formula, space group, case, theory, remark, result
unsupported (110) nanosheet of 16 cation layers taken from cubic rock-salt GaN (Fm-3m), -, bare, r²SCAN+rVV10, not checked against measurements, mean surface M–(μ_3-N) bond distance 1.86 Å; ⟨q_Bader⟩ of surface N_3c -1.49 e
wurtzite-type Al0.67Sc0.33N(0001) capacitor with V-terminated VN(111) electrodes at zero bias, -, "8 cation planes thick, ordered alloy with zigzag chains of the rarer cation, rock-salt VN strained to fit the film, abrupt single-domain model", r²SCAN+rVV10, not checked against measurements; an electrode reconstructed, zero-field surface-normal polarization of the local structure at mid-thickness (layered hexagonal P6₃/mmc phase taken as P = 0) 110.7 μC/cm²; electric flux density D at mid-thickness of the film 113.0 μC/cm²; out-of-plane lattice strain in the center of the film relative to bulk under the same in-plane strain 0.5 %
unsupported 8-cation-layer ZrO2 (-101) slab cleaved from the monoclinic P21/c phase, -, with 1 × (O added as a peroxide) on each face per 35 Å² cell, PBEsol on r²SCAN+rVV10 geometries, not checked against measurements, "γ_surf (mean of both faces, relative to the crystal and free O2 at 0 K) 1.38 J/m²; formation energy relative to monoclinic P21/c bulk and gas-phase O2 at 0 K 380.7 meV per cation; E_ads per O bound as peroxide (vs. bare film + O2, negative if favorable) 0.083 eV; magnitude of the vacuum-level offset between the two faces 1.05 eV"
"methylated amorphous SiO2 (a model of SiOCH), with 2.8 Si-CH3 and 1.4 OH per nm², carrying the product of O-H* + WF6 → O-WF5* + HF", -, "H2 adsorbed, 1.45 nm² cell", r²SCAN+rVV10, one patch of a glass that a learned potential made; the slab may have a lower form, "difference in cell dipole moment, after minus before adsorption (positive if its positive end points outward) 0.00 e Å; ZPVE contribution to the adsorption energy 0.04 eV; harmonic adsorption entropy at 250 °C and 1 bar -65 J/(mol K)"
freestanding 6-cation-layer (001) slab cleaved from bulk C2/m β-Ga2O3, -, "indexed on a 12.2 × 3.0 × 5.8 Å cell, 2×1 cell, with 1 × (O replaced by 2 F) on each face per 37 Å² cell", one-shot HSE06 on r²SCAN+rVV10 orbitals and geometries, not checked against measurements; the k-mesh can miss a band edge, mean IE of the two faces 8.38 eV; electron affinity averaged over both surfaces 5.21 eV; calculated band gap (counting any surface states) 3.17 eV
lone indium atom on a free-standing one-layer GaS membrane with one missing S atom in the top face, -, at the transition state for passing through, r²SCAN+rVV10, -, z (mid-plane of the sheet = 0) -0.12 Å; q_Bader(In) 0.57 e; Hirshfeld spin moment of In 0.10 μB; total magnetisation 1 μB; nearest-neighbor In–S distance 2.51 Å; nearest-neighbor In–Ga distance 2.53 Å
a-WO3 surface (4.1 OH nm⁻²) representing the native oxide of tungsten, -, "reaction C2H5O* → C2H4O + H* at a full inhibitor layer of ethanol (bound by EtOH + OH* → C2H5O* + H2O; 3.4 per nm²), 1.46 nm² cell", transition-state theory on rev-vdW-DF2//r²SCAN+rVV10, "r2SCAN+rVV10 missed its lab check on layers' densities and losses; may be too low, as electrons probably enter the slab's coarsely sampled conduction band; one patch of a glass that a learned potential made; the loss may only thin the layer; with estimated vibrations", "log10 of the net rate per site in s⁻¹ at 150 °C, ignoring competing reactions -15.4; log10 of the net rate per site in s⁻¹ at 250 °C, ignoring competing reactions -9.2; log10 of the net rate per site in s⁻¹ at 350 °C, ignoring competing reactions -5.1; log10 of the net rate per site in s⁻¹ at 450 °C, ignoring competing reactions -2.2"
cleavage of the MoF5–NH2 bond in gas-phase MoF5(NH2), -, -, PBE0-D3(BJ)//ωB97X-D3(BJ), not checked against measurements, bond dissociation energy D_0 2.11 eV
zinc-blende GaAs, F-43m, "Ti migration by the vacancy mechanism, path: the lowest for long-range travel, on Ga's site, paired with a vacancy of Ga, charge -2", DFT-HSE06, a rival form or path lies close; the same calculation in r2SCAN missed its lab check, "ΔP_min, lowest principal value of the transition-state elastic dipole tensor less the orientational average of the ground-state one (P > 0 for expansion) -2.6 eV; middle eigenvalue of ΔP = P_saddle − ⟨P_ground state⟩, with ⟨ ⟩ the average over orientations (positive for lattice expansion) -0.5 eV; ΔP_max, largest principal elastic dipole of the transition state after subtracting the orientation-averaged ground-state dipole (positive for dilatation of the crystal) 5.1 eV"
gaseous BiMe2, -, name: dimethylbismuth, ωB97M-V//ωB97X-D3(BJ), -, change in cation energy upon geometry optimization from the neutral structure -0.04 eV; energy change of the anion on relaxation from the neutral geometry -0.05 eV
the gas-phase reaction IrCp(cod) → IrCp + cod, -, "cod: 1,5-cyclooctadiene", ωB97M(2)//PBE0-D3(BJ), not checked against measurements, BDE_298 535.3 kJ mol⁻¹
"(2×2)-O/Ru(0001) (0.25 ML, hcp hollow)", -, "surface Ru atom (bonded to 9 Ru, and to S of the adsorbate; 1.1 Å below the adsorbate-free surface's top heavy atom) beside intact adsorbed BuSH, coverage 0.99 per nm²", r²SCAN on r²SCAN+rVV10 geometries, -, "Ru Bader charge (ground state) 0.04 e; final-state partial charge on Ru from Bader analysis, including the charge of the core hole -0.25 e"
a-InGaZnO (In:Ga:Zn = 10:1:1), -, "O atom (bonded to 3 In; 3.80 Å from the defect) at interstitial H (charge +1; as a hydroxyl; nearest metals In at 2.5 Å, In at 2.6 Å, In at 2.8 Å, In at 2.9 Å and In at 2.9 Å)", LAK on r²SCAN geometries, such values missed their lab check; a learned potential made the glass; the structure isn't a minimum in HSE06; includes a lasting rearrangement of the glass, ¹⁷O NMR quadrupolar coupling parameter C_Q -3.75 MHz
H in-diffusion saddle point for the Si termination of IrSi(011), -, "axes b < a < c, 1.3 H atoms/nm², between its most stable site up to 2.15 Å deep and that 2.15 to 4.3 Å deep", rev-vdW-DF2, "a whole plane shifted sideways, so it may depend on the slab's size", H height above the topmost atoms of the clean surface -3.75 Å; distance from the hydrogen atom to its nearest iridium neighbor 1.72 Å; distance from the hydrogen atom to its nearest silicon neighbor 1.79 Å; q_Bader(H) -0.25 e
glassy InGaZnO4, -, "Zn atom (bonded to 4 O; 3.93 Å from the defect) at an O vacancy holding one H (charge -1; as H on metal; the missing O was bonded to 3 In and 1 Ga; nearest metals In at 2.1 Å, In at 2.3 Å, Ga at 2.4 Å, In at 2.6 Å and Ga at 3.7 Å)", DFT-r2SCAN, "such values missed their lab check; a learned potential made the glass; metals trap two of the electrons, and in HSE06 such forms are almost never as stable as charge +1", ⁶⁷Zn quadrupolar coupling constant C_Q -17.9 MHz; electric field gradient asymmetry parameter 0.76
LiRh3, Imm2, "r2SCAN structure, axes a < c < b", DFT-HSE06, -, areal ballistic conductance for transport normal to the (111) plane 1.30 ×10¹⁵ S/m²